DFT results

Compound & Space group & System & Functional & E$_{form}$ [eV per atom] \\
\hline
Al2 Co1 & P-1 & no spin & r2SCAN meta-GGA & -0.34 \\
GaSn2Sb & R3m & - & r2SCAN+rVV10 & -0.06 \\
In1 Mg1 Pd1 Sb3 & R3m & - & r2SCAN+rVV10 & -0.32 \\
FeCoGa & P-3m1 & - & r2SCAN meta-GGA & -0.14 \\
Bi5 Ge4 Hf1 & Pca2$_{1}$ & - & r2SCAN+rVV10 & -0.06 \\
O7 P1 Tm1 W1 & P2$_{1}$ & - & r2SCAN+rVV10 & -2.92 \\
CrSeBr & Pmmn & - & r2SCAN+rVV10 & -0.94 \\
Co6 Cu2 In5 Ni2 Ti5 & I-4m2 & - & DFT (PBEsol) & -0.28 \\